With r²SCAN, we obtain for Se substituting for Cl (next to 2 Mn) in Fr2MnCl4 (I4/mmm) (1 in 16) (remark: doubtful: it includes the strain energy of another functional's geometry) a substitutional energy of 3.24 eV.
With GGA-PBEsol, we obtain for Pd substituting for Ag (8-fold site) in Mg3Ag3Zn2 (P-1) (1 in 12) a DOS within ~0.4 eV of E_F of 0.272 states/eV per atom.